Computed values

- L12 MgPt₃: DFT-HSE06 (remark: without LO-TO splitting) highest Γ-point phonon frequency 277 cm⁻¹
- Pb₃Pt₄Ti₄Si (Pmm2): DFT-PBEsol me* 1.45 m_e
- ferroelectric LN, (0001) plane strained biaxially by +0.5%: r²SCAN+rVV10 strain energy per atom 0.386 meV per atom, mean biaxial stress (tension positive) 1.173 GPa
- Ga₂B₂AsP₃ (Pm): DFT-r2SCAN (remark: without LO-TO splitting) highest Γ-point phonon frequency 709 cm⁻¹